- (010) PtPd$_5$Si$_3$ surface (Amm2), 5.6 Å thick film: r2SCAN density of states within about 0.2 eV of the Fermi level 0.275 states/eV per atom
- rock-salt scandium mononitride, $\mathrm{O_{N}}$ center, 12.5% O-doped: PBEsol calculated gap between filled and empty levels 0.000 eV
- CsH2AsO4 (P21/m): r2SCAN mean electron effective mass 0.51 m_e
- NaLi$_5$MnCl$_8$ (Immm): MACE-MPA-0 (machine-learned potential) bulk modulus 29 GPa